DFT results

Crystal & Symmetry & Case & Method & Distance between W and its nearest neighbor Se in the +3 charge state [Å] & Distance between W and its nearest neighbor Zn in the +2 charge state [Å] & Distance between W and its nearest neighbor Zn in the +1 charge state [Å] & Distance between W and its nearest neighbor Zn in the 0 charge state [Å] & Distance between W and its nearest neighbor Se in the -1 charge state [Å] \\
\hline
ordered Mg0.5Zn0.5Se & P-4m2 & W interstitial, alloy with an ordered atomic arrangement & DD-RSH-CAM & 2.68 & 2.63 & 2.62 & 2.59 & 2.39 \\